Computed values

formula	symmetry	functional	maximum PM-phase persistent d-shell moment [Bohr magnetons]	max. instantaneous d moment [Bohr magnetons]
Cu2MnSnOSe3	Cm	PBEsol+DMFT	4.535	4.576